DFT results

According to ωB97M-V//r2SCAN+rVV10, the reaction [C5H7O2]* + HfCpCl3 → Cl* + [C5H7O2]Hf(C5H5)Cl2* (HfCpCl3 = trichloro(cyclopentadienyl)hafnium) at a full inhibitor layer of acetylacetone (enol) (bound by Hacac + OH* → C5H7O2* + H2O; 3.3 per nm²) on non-crystalline HfO₂ with 6.7 surface OH groups per square nanometer (cell footprint 1.19 nm²) (remark: not checked against measurements; in the adsorbed product the ligand only bridges to the surface; one patch of a glass that a learned potential made) has a reaction energy from the separated reactants to the adsorbed products of -0.39 eV.